Crystal & Space group & System & Functional & Remark & E$_{surf}$ [J m⁻²] \\
\hline
Co$_{6}$Ga$_{5}$Ge (010) surface & Cmmm & 12.1 Å thick film & PET-OMat-S (machine-learned potential) & - & 1.14 \\
RuIr$_{2}$NiAl$_{4}$ (110) surface & P4mm & 8.4 Å thick film & HSE06 & doubtful: it includes the strain energy of another functional's geometry & 2.31 \\
Cs$_{2}$PaF$_{7}$ (001) surface & C2/c & 3.5 Å thick film & HSE06 & - & 0.09 \\
TiTaZnC & R3m & (11-20) surface, 7.7 Å film & HSE06 & doubtful: it includes the strain energy of another functional's geometry & 2.48 \\
MgZn$_{2}$SSe$_{2}$ (010) surface & Imm2 & 10.0 Å thick film & r2SCAN+D3(BJ)-ATM & - & 0.63 \\
Ba$_{4}$SrAu (010) surface & P2$_{1}$/m & 12.5 Å thick film & r2SCAN & - & 0.35 \\
Ga$_{2}$AlP$_{3}$ (100) surface & C2 & 17.3 Å thick film & PET-OMat-S (machine-learned potential) & - & 0.83 \\
CuVO$_{3}$ (010) surface & Cm & 11.0 Å thick film & LDA & doubtful: it includes the strain energy of another functional's geometry & 1.03 \\
ScGa$_{2}$AlO$_{6}$ (001) surface & C2/c & 5.2 Å thick film & BEEF-vdW & doubtful: it includes the strain energy of another functional's geometry & 0.98 \\
RhPt$_{3}$ (11$\bar{2}$0) surface & R$\bar{3}$m & 4.1 Å thick film & HSE06 & doubtful: it includes the strain energy of another functional's geometry & 2.18 \\
Pt2NiCu3 & C2/m & (110) surface, 10.1 Å film & vdW-DF-C09 & doubtful: it includes the strain energy of another functional's geometry & 2.84 \\
Ta$_{2}$NiGe (010) surface & P2$_{1}$/m & 3.6 Å thick film & HSE06 & doubtful: it includes the strain energy of another functional's geometry & 2.41 \\
Ti$_{4}$TaN$_{4}$ (100) surface & I4/m & 6.6 Å thick film & MACE-MPA-0 (machine-learned potential) & - & 2.04 \\
silver(I) fluoride (AgF) & P6$_{3}$/mmc & (10$\bar{1}$0) surface plane, 7.9 Å thick film & PBEsol & - & 0.33 \\
Ru$_{5}$Ni (10$\bar{1}$0) surface & R32 & 8.0 Å thick film & PET-OMat-S (machine-learned potential) & - & 2.98 \\
BeAs$_{2}$ (001) surface & P2$_{1}$/c & 11.0 Å thick film & MS2 & doubtful: it includes the strain energy of another functional's geometry & 0.98 \\
LiAuH2 & R-3m & (11-20) surface, 14.1 Å film & PET-OMAD-S (machine-learned potential) & - & 0.41 \\
Ba2N2F & C2/c & (010) surface, 6.2 Å film & BLYP & doubtful: it includes the strain energy of another functional's geometry & 0.55 \\
PbTe$_{2}$ (100) surface & I4/mcm & 3.4 Å thick film & MS1 & doubtful: it includes the strain energy of another functional's geometry & 0.33 \\
BaCu$_{2}$P$_{4}$ (010) surface & Fddd & 12.6 Å thick film & PBEsol & - & 0.80 \\
wurtzite indium bismuthide (11$\bar{2}$0) surface & - & 4.7 Å thick film & r2SCAN & - & 0.26 \\
LuBiO3 & Pnma & (100) surface, 6.1 Å film & HSE06 & - & 0.81 \\
AgHg2AlS4 & I-42m & (100) surface, 5.8 Å film & r2SCAN+SOC & doubtful: it includes the strain energy of another functional's geometry & 0.42 \\
ZrGaSe (100) surface & P4/nmm & 7.3 Å thick film & PBEsol & - & 1.45 \\
RbSb (010) surface & P2$_{1}$/c & 7.2 Å thick film & r2SCAN & - & 0.29 \\
TiCoAl (10$\bar{1}$0) surface & P$\bar{6}$2m & 13.9 Å thick film & r2SCAN & - & 2.23 \\
YSc$_{4}$ (110) surface & I4/mmm & 4.7 Å thick film & PET-OMAD-S (machine-learned potential) & - & 0.94 \\
LiTlSe2 & I-42d & (110) surface, 8.4 Å film & HSE06 & - & 0.31 \\
NiSeS & P213 & (001) surface, 5.7 Å film & PBEsol & - & 0.36 \\
Co$_{3}$Ni (111) surface & Pm$\bar{3}$m & 10.0 Å thick film & PBEsol & - & 2.50 \\
BaAgGaGe$_{2}$ (100) surface & I$\bar{4}$m2 & 4.6 Å thick film & optB86b-vdW & doubtful: it includes the strain energy of another functional's geometry & 0.83 \\
HgZn4STe4 & R3m & (11-20) surface, 4.3 Å film & r2SCAN & - & 0.17 \\